Task: estimate the PBEsol result for ordered BaHf₀.₅Zr₀.₅O₃ (space group Fm-3m) (-2% equibiaxial strain in (001)).
Answer: crystallographic density Dx 7.539 g cm⁻³, mean NN distance 2.221 Å, smallest first-neighbour distance of barium 2.891 Å, largest Ba–ligand distance in the first coordination shell 2.937 Å and strain component in the direction normal to (001) 1.087 %